| Crystal | Space group | Case | Method | Result |
|---|---|---|---|---|
| FeIr2Co | Pmmn | - | PBEsol+SOC | N(E) within ~0.2 eV of E_F 1.262 states/eV per atom; largest local magnetic moment (spin contribution) 1.892 Bohr magnetons; largest absolute orbital contribution to an atom's magnetic moment 0.096 Bohr magnetons |
| AuBi₄Fe | P2/m, No. 10 | - | AM05+SOC | N(E) within ~0.2 eV of E_F 0.601 states/eV per atom; largest local magnetic moment (spin contribution) 1.611 Bohr magnetons; largest absolute orbital contribution to an atom's magnetic moment 0.156 Bohr magnetons |
| Ag₂Al₅Cu₂Ni | Cm, No. 8 | - | r2SCAN | N(E) within ~0.2 eV of E_F 0.221 states/eV per atom |
| CrSb₂Zr₆ | P6̄2m, No. 189 | -0.5% uniaxial strain along [1-100] | MVS | N(E) within ~0.2 eV of E_F 0.864 states/eV per atom |